Simulation summary

1. WO3 (tungsten oxide) (P-421m), F atom occupying an O lattice site (FO) (next to 1 W), 1-in-24 replacement: HSE06 (remark: doubtful) total magnetic moment per cell 0.500 Bohr magnetons, max. atomic spin moment m_s 0.073 Bohr magnetons
2. 4H-Ge (P63/mmc), neutral Ge interstitial, 32-atom cell: PBEsol (remark: doubtful: the moment doesn't fit the electron count, so bands are partly filled on this k-mesh) total magnetic moment per cell 0.668 Bohr magnetons, max. atomic spin moment m_s 0.104 Bohr magnetons
3. zinc-blende GaAs, neutral Ga vacancy defect (VGa), 32-atom simulation cell: PBEsol (remark: doubtful: the moment doesn't fit the electron count, so bands are partly filled on this k-mesh) total magnetic moment per cell 1.629 Bohr magnetons, max. atomic spin moment m_s 0.084 Bohr magnetons
4. ScLaBiFeO6 (R3), neutral O vacancy defect (VO) (4-fold site), 30-atom simulation cell: r2SCAN+rVV10 (remark: not the ground state) total magnetic moment per cell 13 Bohr magnetons, max. atomic spin moment m_s 3.708 Bohr magnetons
5. GaSe (gallium selenide), Si atom occupying a Ga lattice site (SiGa) in a sheet, at an equibiaxial in-plane strain of +2%, 1 of every 18 replaced: PBEsol (remark: doubtful) total magnetic moment per cell 0.496 Bohr magnetons, max. atomic spin moment m_s 0.027 Bohr magnetons
6. Sc5InN6 (scandium indium nitride) (Cmmm), neutral Sc vacancy defect (VSc) (site 3 of 3), 24-atom simulation cell: RPBE (remark: doubtful: the moment doesn't fit the electron count, so bands are partly filled on this k-mesh) total magnetic moment per cell 0.704 Bohr magnetons, max. atomic spin moment m_s 0.141 Bohr magnetons
7. Sc2Ge2Te5 (P-3m1), Sb atom occupying a Te lattice site (SbTe) (next to 3 Sc), 1-in-20 replacement: rev-vdW-DF2 (remark: doubtful) total magnetic moment per cell 0.340 Bohr magnetons, max. atomic spin moment m_s 0.060 Bohr magnetons
8. GeSiO4 (P-421m), neutral Si vacancy defect (VSi), 24-atom simulation cell: PW91 (remark: doubtful: the moment doesn't fit the electron count, so bands are partly filled on this k-mesh) total magnetic moment per cell 3.657 Bohr magnetons, max. atomic spin moment m_s 0.579 Bohr magnetons
9. TaVO5 (tantalum vanadium oxide) (Pmm2), N atom occupying an O lattice site (N_{O}) (site 3 of 6), 10% N-doped: TPSS total magnetic moment per cell 1 Bohr magnetons, max. atomic spin moment m_s 0.606 Bohr magnetons
10. K-Ag-Bi compound K2AgBi (Cmcm), Ge atom occupying a Bi lattice site (GeBi), 12.5% Ge-doped: PBE total magnetic moment per cell 1 Bohr magnetons, max. atomic spin moment m_s 0.216 Bohr magnetons
11. GeSi2N4 (Pm), C atom occupying a N lattice site (CN) (site 2 of 8), 12.5% C-doped: WC (remark: doubtful) total magnetic moment per cell 0.107 Bohr magnetons, max. atomic spin moment m_s 0.029 Bohr magnetons
12. MgZnSi2N4 (P21), C atom occupying a N lattice site (CN) (site 4 of 4), 12.5% C-doped: PBE total magnetic moment per cell 1 Bohr magnetons, max. atomic spin moment m_s 0.322 Bohr magnetons
13. Si3GeO8 (C2), neutral Si vacancy (site 2 of 2), 48-atom cell: PBE+D3 total magnetic moment per cell 3.999 Bohr magnetons, max. atomic spin moment m_s 0.741 Bohr magnetons
14. CaCN2 (R-3m), Ga atom occupying a C lattice site (GaC), 1-in-8 replacement: PBE (remark: doubtful) total magnetic moment per cell 0.437 Bohr magnetons, max. atomic spin moment m_s 0.095 Bohr magnetons
15. Mo2SSeTe2 (P3m1), neutral Se vacancy defect (VSe) (site 1 of 2), 36-atom simulation cell: LDA total magnetic moment per cell 0.023 Bohr magnetons, max. atomic spin moment m_s 0.007 Bohr magnetons
16. K6Cl5Br (C2/m), S atom occupying a Cl lattice site (SCl) (site 1 of 3), 20% S-doped: PBE total magnetic moment per cell 1 Bohr magnetons, max. atomic spin moment m_s 0.801 Bohr magnetons